r²SCAN run on alpha-gallium mononitride, Be–vacancy defect pair (Be_Ga–v_N), net spin 1 μB at charge +1 and 0 μB at charge 0 (remark: one charge is never the lowest (negative U); from an extrapolated curve; such barriers missed their lab check, and real ones can be far lower) finished: Marcus activation energy for electron capture by the defect in charge state +1 = 0.42 eV, hole capture barrier from Marcus theory (initial charge state 0) = 0.07 eV
HISS run on 4H-carborundum, P–vacancy defect pair (P_Si–v_Si), on the hexagonal site of Si and the quasi-cubic site of Si, net spin 3 μB at charge 0 and 2 μB at charge -1, in a metastable form at charge -1 (remark: the spin is unsure; such barriers missed their lab check, and real ones can be far lower) finished: hole capture barrier from Marcus theory (initial charge state -1) = 2.23 eV
HISS run on bixbyite diindium trioxide (space group Ia-3), Y dopant on an In site (Y_In), on the In site with 6 O neighbours at a mean 2.19 Å, net spin 1 μB at charge +1 and 0 μB at charge 0 (remark: from an extrapolated curve; such barriers missed their lab check, and real ones can be far lower) finished: Marcus activation energy for electron capture by the defect in charge state +1 = 0.58 eV
DD-r2SCAN run on alpha-Al2O3 (space group R-3c), Na on Al's site, net spin 3 μB at charge +1 and 2 μB at charge 0 (remark: the spin is unsure; such barriers missed their lab check, and real ones can be far lower) finished: hole capture barrier from Marcus theory (initial charge state 0) = 0.01 eV
r²SCAN run on monoclinic hafnium(IV) oxide (space group P21/c), Ti–N defect pair (Ti_Hf–N_i), net spin 0 μB at charge -1 and 1 μB at charge -2, in a metastable form at charge -1 (remark: one charge is never the lowest (negative U); such barriers missed their lab check, and real ones can be far lower) finished: Marcus activation energy for electron capture by the defect in charge state -1 = 0.01 eV
HSE06 run on cubic diamond (carbon), Mg–vacancy defect pair (Mg_C–v_C), net spin 1 μB at charge +1 and 0 μB at charge 0 (remark: the spin is unsure; may be a broken-symmetry spin state; such barriers missed their lab check, and real ones can be far lower) finished: hole capture barrier from Marcus theory (initial charge state 0) = 0.11 eV
r²SCAN run on diamond cubic elemental silicon, As–Pt defect pair (As_Si–Pt_Si), net spin 0 μB at charge +1 and 1 μB at charge 0 (remark: such barriers missed their lab check, and real ones can be far lower) finished: Marcus activation energy for electron capture by the defect in charge state +1 = 0.21 eV, hole capture barrier from Marcus theory (initial charge state 0) = 0.27 eV
HISS run on cubic yttrium sesquioxide (space group Ia-3), Ge dopant on an Y site (Ge_Y), on the Y site with 6 O neighbours at a mean 2.28 Å, net spin 1 μB at charge 0 and 0 μB at charge -1 (remark: one charge is never the lowest (negative U); other motions may carry the capture; one vibration describes it poorly; the host also self-traps holes; such barriers missed their lab check, and real ones can be far lower) finished: hole capture barrier from Marcus theory (initial charge state -1) = 0.62 eV
r²SCAN run on beta-gallium sesquioxide (space group C2/m), H–O defect pair (H_i–O_i), net spin 1 μB at charge +2 and 0 μB at charge +1 (remark: the pair isn't bound at some charges; from an extrapolated curve; such barriers missed their lab check, and real ones can be far lower) finished: Marcus activation energy for electron capture by the defect in charge state +2 = 0.51 eV
HISS run on cubic gallium monoarsenide, Na dopant on a Ga site (Na_Ga), net spin 0 μB at charge 0 and 1 μB at charge -1 (remark: the spin is unsure; may be a broken-symmetry spin state; other motions may carry the capture; from an extrapolated curve; such barriers missed their lab check, and real ones can be far lower) finished: Marcus activation energy for electron capture by the defect in charge state 0 = 1.03 eV
DD-r2SCAN run on ordered Hf0.5Zr0.5O2 (space group Pc), Ti dopant on a Hf site (Ti_Hf), net spin 1 μB at charge -1 and 2 μB at charge -2 (remark: such barriers missed their lab check, and real ones can be far lower) finished: Marcus activation energy for electron capture by the defect in charge state -1 = 0.00 eV
DD-r2SCAN run on diamond-cubic germanium, S–Sn defect pair (S_Ge–Sn_Ge), net spin 0 μB at charge +2 and 1 μB at charge +1 (remark: such barriers missed their lab check, and real ones can be far lower) finished: Marcus activation energy for electron capture by the defect in charge state +2 = 1.43 eV, E_b,p (classical, CC diagram, q = +1 before capture) = 0.20 eV, hole capture barrier from Marcus theory (initial charge state +1) = 0.29 eV
DD-r2SCAN run on alpha-quartz silicon(IV) oxide (space group P3221), C–vacancy defect pair (C_Si–v_O), net spin 0 μB at charge +2 and 1 μB at charge +1, in a metastable form at charge +1 (remark: one charge is never the lowest (negative U); an unsure charge correction; other motions may carry the capture; such barriers missed their lab check, and real ones can be far lower) finished: Marcus activation energy for electron capture by the defect in charge state +2 = 0.40 eV
HISS run on wurtzite aluminium nitride (space group P63mc), Ag dopant on an Al site (Ag_Al), net spin 2 μB at charge 0 and 1 μB at charge -1 (remark: such barriers missed their lab check, and real ones can be far lower) finished: hole capture barrier from Marcus theory (initial charge state -1) = 1.00 eV
r²SCAN run on monoclinic zirconium(IV) oxide, Se dopant on an O site (Se_O), on the O site with 3 Zr neighbours at a mean 2.09 Å, net spin 0 μB at charge +8 and 1 μB at charge +7 (remark: it has rearranged away from the named sites; one charge is never the lowest (negative U); an unsure charge correction; the host also self-traps holes; from an extrapolated curve; such barriers missed their lab check, and real ones can be far lower) finished: hole capture barrier from Marcus theory (initial charge state +7) = 0.39 eV
HISS run on hexagonal lanthanum sesquioxide, Sn dopant on a La site (Sn_La), net spin 0 μB at charge +1 and 1 μB at charge 0, in a metastable form at charge 0 (remark: one charge is never the lowest (negative U); one vibration describes it poorly; the host also self-traps holes; from an extrapolated curve; such barriers missed their lab check, and real ones can be far lower) finished: hole capture barrier from Marcus theory (initial charge state 0) = 0.32 eV